Computed values

Calculations on Fe2CoNiB4 (space group Pm) with LDA yield a density of states within about 0.2 eV of the Fermi level of 0.563 states/eV per atom, a spin polarisation near the Fermi level of -51.87 % and a largest spin moment on one atom of 0.519 μB.
With PBEsol, we obtain for HfV3N4 (space group R-3m) a density of 8.746 g/cm³, a mean distance to the nearest neighbour of 2.081 Å, a lattice constant a of 2.985 Å, a lattice constant c of 28.59 Å and a mean distance from the V site to its 6 nearest neighbours of 2.067 Å.
Calculations on wurtzite aluminium antimonide with PBE (remark: doubtful) yield a static permittivity of 13.0. Measurements on AlSb (F-43m) find a static permittivity of 11.21 (300 K, from infrared measurement).
With HSE06@PBE, we obtain for a sheet of GeSb2Se2Te2 (remark: doubtful: the step to a band edge, which was taken from another method's bands, may not hold here) a theoretical band gap of 0.95 eV.
With PBE+D3, we obtain for CdZnSe2 (space group P3m1) a shear modulus (Hill average) of 18.83 GPa, a Young's modulus (Hill average) of 50.70 GPa, an elastic constant C11 of 79.58 GPa, an elastic constant C12 of 43.71 GPa and an elastic constant C13 of 36.76 GPa.
Calculations on Sr2ZrTiO6 (space group I4/m) (-0.75% uniaxial strain along [110]) with r²SCAN (remark: doubtful) yield a mean electron mass of 0.79 m_e.
Calculations on CoNiB (space group Fmmm) with PBE yield a net moment of 0.21 μB/atom.
With PBEsol, we obtain for ordered Na0.75Li0.25S (space group P-3m1) (remark: doubtful) a hole mass (harmonic mean over directions) of 1.292 m_e.
Calculations on TiO2 (space group P6222) (+2% biaxial strain in the (10-10) plane, other dimensions held) with PBE yield a mean distance to the nearest neighbour of 1.838 Å, a shortest distance from O to its first shell of neighbours of 1.837 Å and a longest distance from O to its first shell of neighbours of 1.842 Å.
With r²SCAN, we obtain for Au4NCl (space group I-4m2) (at p = 8 GPa) a change in volume of -6.629 %.
Calculations on Ga5AlAs6 (space group P3m1) (uniaxial [1-100] strain of -1.6%) with PBE+D3(BJ) (remark: doubtful: the gap is so narrow that the bands may be inverted) yield a hole mass (harmonic mean over directions) of 0.050 m_e.
With PET-OMAD-S (machine-learned potential), we obtain for zirconium orthogermanate (space group Cmmm) (uniaxial [100] strain of +2%) an energy relative to the unstrained cell of 4.511 meV/atom and a uniaxial stress, positive in tension of 6.428 GPa.
Calculations on Ga3P2As (space group I-4m2) with GFN1-xTB (tight binding) yield a bulk modulus of 65 GPa.
Calculations on YSc3O6 (space group R3) (uniaxial [0001] strain of +0.8%) with PBEsol yield a lattice constant a of 5.473 Å, a lattice constant c of 14.56 Å, a density of 4.216 g/cm³, a mean distance to the nearest neighbour of 2.097 Å, a shortest distance from Y to its first shell of neighbours of 2.177 Å and a longest distance from Y to its first shell of neighbours of 2.420 Å.
Calculations on orthorhombic PtSi (space group Pnma) (+1.5% uniaxial strain along [100], other dimensions held) with WC yield a density of states within about 0.2 eV of the Fermi level of 0.237 states/eV per atom.
Calculations on In3SbBi2 (space group Pmm2) with PBE+D3 yield a theoretical band gap of 0.00 eV.